Simulation summary

formula	space group	system	functional	vacuum work function [eV]
Cd1 Pb3 Tm2 (010) surface	Cmmm	-	DFT (r2SCAN)	3.59
Ti3BiTe	P21/m	(001) surface	DFT (r2SCAN)	3.74
Al2 Cu3 Pd4 (01-11) surface	P-3m1	-	DFT (r2SCAN)	4.48
La2 Te1 (001) surface	I4/mmm	-	DFT (PBEsol)	2.29
Ba4 Ga1 O1 (10-1) surface	P2_1/m	-	DFT (r2SCAN)	2.26
Ag1 Cu6 (015) surface	Immm	-	DFT (r2SCAN)	4.62
O1 Zr3 (11-23) surface	R-3c	-	DFT (r2SCAN)	3.68
Ga1 N3 Ti4 (10-12) surface	P6_3/mmc	-	DFT (r2SCAN)	3.33
B1 Ir6 Sc2 (331) surface	Fm-3m	-	DFT (PBEsol)	4.62
La3 Si3 Zn1 (011) surface	Cmcm	-	DFT (r2SCAN)	2.59
Zr5In3C	P63/mcm	(10-10) surface	DFT (r2SCAN)	4.55
Fe1 La2 Rh1 Si2 (001) surface	P-4m2	-	DFT (r2SCAN)	2.10